the study of adsorption in HSE06 (starting from r²SCAN's structures) predicts that the (0001) surface of CaCu5In (No. 166) has a ΔE_ads(COOH) at the HSE06 level of -1.64 eV, a HSE06 adsorption energy difference (COOH minus HCOO) of 0.997 eV and a ΔE_ads(HCOO) at the HSE06 level of -2.64 eV. the study of adsorption in HSE06 (starting from r²SCAN's structures) predicts that the (10-10) surface of SrAg2Al3 (No. 191) has a ΔE_ads(COOH) at the HSE06 level of -1.66 eV, a HSE06 adsorption energy difference (COOH minus HCOO) of 1.165 eV and a ΔE_ads(HCOO) at the HSE06 level of -2.82 eV. the study of adsorption in HSE06 (starting from r²SCAN+rVV10's structures) predicts that the (001) surface of Na2AgSn2 (I41/amd) has a ΔE_ads(COOH) at the HSE06 level of -0.37 eV. the study of adsorption in HSE06 (starting from r²SCAN's structures) gives the (10-14) surface of YNiP (No. 194) a ΔE_ads(COOH) at the HSE06 level of -2.55 eV, a HSE06 adsorption energy difference (COOH minus HCOO) of 0.755 eV and a ΔE_ads(HCOO) at the HSE06 level of -3.30 eV. the study of adsorption in HSE06 (starting from r²SCAN's structures) predicts that the (114) surface of Sr3Cu4Ge4 (No. 71) has a ΔE_ads(COOH) at the HSE06 level of -1.37 eV, a HSE06 adsorption energy difference (COOH minus HCOO) of 1.112 eV and a ΔE_ads(HCOO) at the HSE06 level of -2.49 eV. the study of adsorption in HSE06 (starting from r²SCAN's structures) predicts that the (121) surface of Cu4Ge (No. 87) has a ΔE_ads(COOH) at the HSE06 level of 0.02 eV, a HSE06 adsorption energy difference (COOH minus HCOO) of 0.84 eV and a ΔE_ads(HCOO) at the HSE06 level of -0.82 eV.